Within LC-ωPBE-D3(BJ)/SMD//B3LYP-D4, the aqueous cleavage of the Si-Ge bond of SiH2(GeH3)-GeH3 (a cluster model of SiGe) by HF2⁻ with NH4⁺ (3 further explicit waters, etchant at 1 mol/L, its parts already together, associative path) (remark: this method missed its lab check; the change with temperature is unreliable; rough, as its top isn't a saddle; ωB97M-V's barriers for Ge and SiGe are far above those from measured etch rates) is found to have a common logarithm of the transition-state theory (TST) rate per bond per second with 1 molar pre-associated etchant at 80 °C of -4.3.